Computed values

* Cu (111), bare, reaction C4H9S* → C4H9* + S* at a full inhibitor layer of butanethiol (bound by BuSH → C4H9S* + ½ H2; 6.1 per nm²), 1.48 nm² surface unit cell: transition-state theory on optB88-vdW//r2SCAN+rVV10 (remark: r2SCAN+rVV10 missed its lab check on layers' densities and losses) base-10 logarithm of the forward rate constant in s⁻¹ at 250 °C -0.3